Calculated properties

* W self-diffusion along the coherent interface of W(001) with TiN(001), 1:1 heterointerface supercell, azimuthal angle 0°, misfit strain of 5.9% and 5.9% accommodated in TiN: GGA-PBEsol (remark: the same calculation in r2SCAN missed its lab check; an idealized interface) energy of formation of a W vacancy 3.16 eV, tungsten self-interstitial formation energy 7.08 eV